DFT results

## tetragonal Pt₃Al (P4/mbm), Ag_Pt defect (site 2 of 3), 1/24 substitution
MACE-MPA-0 (machine-learned potential) results
substitution energy: 0.76 eV

## cubic TaO (Pm3̄m), Sb_Ta defect, 1/12 substitution
r2SCAN meta-GGA results
remark: doubtful
substitution energy: 4.31 eV

## (101̄0) rhombohedral IrCo₂NiGa₄ surface (R3̄m), thickness t = 3.6 Å
r2SCAN+rVV10 results
density of states within about 0.2 eV of the Fermi level: 0.517 states/eV per atom
spin polarisation near the Fermi level: -3.65 %
largest spin moment on one atom: 1.906 μB

## La4N2O (R-3m), (11-20) surface, 5.4 Å film
DFT (PBEsol) results
density of states within about 0.2 eV of the Fermi level: 0.798 states/eV per atom

## hexagonal Gd₂O₃, Nb_Gd defect, 1/12 substitution
r2SCAN meta-GGA results
largest spin moment on one atom: 6.850 μB

## tetragonal CsAlTe₂ (I4/mcm)
HSE06 hybrid DFT results
calculated smallest direct gap: 2.991 eV

## monoclinic Pd₃InSn (C2/m)
SevenNet-0 (machine-learned potential) results
bulk modulus: 118 GPa

## orthorhombic HfRuNiZn (Pmmm), Ti_Hf defect, 25% Ti substitution
rMS-RPBEl results
density of states within about 0.4 eV of the Fermi level: 0.272 states/eV per atom

## rhombohedral InAl₄AsSb₄ (R3m)
r2SCAN meta-GGA results
lattice constant a: 4.352 Å
lattice constant c: 53.37 Å

## monoclinic Rb₃RhClF₅ (Cm)
rev-vdW-DF2 results
remark: doubtful: it includes the strain energy of another functional's geometry
formation energy: -2.24 eV per atom

## cubic TiFe₂Zn₂₀ (Fd3̄m)
SevenNet-0 (machine-learned potential) results
Poisson's ratio (Hill average): 0.385
longitudinal speed of sound in a polycrystal: 4.153 km/s
transverse speed of sound in a polycrystal: 1.797 km/s
elastic Debye temperature: 247.9 K

## Cu2ZnSiSSe3 (Cm), (010) surface, 7.7 Å film
DFT-LDA results
calculated band gap: 1.15 eV

## (110) orthorhombic Sr₂ZnPAs surface (Cmc2₁), thickness t = 16.3 Å
r2SCAN meta-GGA results
surface energy: 0.95 J/m²

## triclinic LaLu₃W₆O₂₄ (P1)
DFT (PBEsol) results
onset of strong absorption (10 per μm): 3.937 eV
reflectance at 589 nm: 16.50 %
refractive index at 589 nm: 2.368
extinction coefficient at 589 nm: 0.000
refractive index at 193 nm: 2.174
extinction coefficient at 193 nm: 1.029

## hexagonal Zr₆FeGa₂ (P6̄2m), Nᵢ[0] defect, relative to the pure elements, supercell of 27 atoms
r2SCAN+rVV10 results
remark: doubtful: it includes the strain energy of another functional's geometry
formation energy: -3.09 eV

## orthorhombic Zn₂SeTe (Pmm2), Sb_Se defect (site 2 of 2), 1/6 substitution
DFT-LDA results
remark: doubtful: it includes the strain energy of another functional's geometry
substitution energy: 2.07 eV

## (112̄0) hexagonal Nb₂WCN₂ surface (P6̄m2), thickness t = 8.8 Å
HSE06 hybrid DFT results
remark: doubtful: it includes the strain energy of another functional's geometry
surface energy: 3.05 J/m²

## monoclinic Au₃In₃S₃Te₂Se (Cm)
HSE06 hybrid DFT results
remark: doubtful: this method may have relaxed the cell to another structure than the given one
formation energy: -0.27 eV per atom

## (001) monoclinic InGaAl₂O₆ surface (C2/c), thickness t = 10.4 Å
DFT (PBEsol) results
ionization energy: 6.97 eV

## rhombohedral Ba₂Pt₆AlP (R3̄m)
r2SCAN+SOC results
calculated band gap: 0.00 eV

## AgCu6 (Immm), (100) surface, 5.3 Å film
DFT-LDA results
density of states within about 0.2 eV of the Fermi level: 0.373 states/eV per atom

## CaCuP2 (Cmcm)
TM results
remark: doubtful: it includes the strain energy of another functional's geometry
formation energy: -0.60 eV per atom

## orthorhombic Co₅Ni₃ (Cmmm)
N12 results
magnetic moment: 1.21 μB per atom

## rhombohedral CoPdNi₃ (R3m)
r2SCAN meta-GGA results
volume: 11.6 Å³ per atom

## triclinic HfTe₃ (P1̄)
rVV10 results
calculated band gap: 0.00 eV

## orthorhombic CaYCu₂Ga₄ (Amm2)
r2SCAN+D3(BJ)-ATM results
volume: 17.5 Å³ per atom

## Zr₂CS MAX phase, V_Zr[0] defect, relative to the pure elements, supercell of 32 atoms
vdW-DF-C09 results
remark: doubtful: it includes the strain energy of another functional's geometry
formation energy: 5.25 eV

## Cu8Al, (100) film, about 8 Å thick ({110} on the underlying cubic axes), with Ag for the outermost Cu
HSE06 hybrid DFT results
remark: doubtful
density of states within about 0.2 eV of the Fermi level: 0.251 states/eV per atom

## (110) tetragonal Ti₄NiZn surface (P4/mmm), thickness t = 4.2 Å
DFT (PBEsol) results
work function: 4.07 eV

## tetragonal FePd₅Au₂ (I4/mmm), Mn_Fe defect, 1/4 substitution
r2SCAN meta-GGA results
substitution energy: -1.30 eV

## monoclinic HgP₂ (Cm), Te_P defect (site 2 of 2), 1/24 substitution
DFT-LDA results
remark: doubtful: it includes the strain energy of another functional's geometry
substitution energy: 1.12 eV

## GdPdBi, (110)-cut slab, about 12 Å thick, with lanthanum in place of the outermost gadolinium
HSE06 hybrid DFT results
magnetic moment: 1.40 μB per atom